Computed values

When a vacancy–H defect pair (V(N)–H(i)) in α-gallium(III) nitride (charge +1, spin 1/2, about Cs symmetry, nucleus: Ga with 1 H at 1.79 Å and 3 N at 1.90 to 1.93 Å, 3.43 Å from the atom with the most spin) is calculated with PBEsol on HSE06 geometries (remark: this charge is never the stable one), the nuclear quadrupole coupling constant (NQCC) of gallium-69 is 52.7 MHz and the integrated spin magnetization in the atom's Voronoi volume is 0.012 electrons.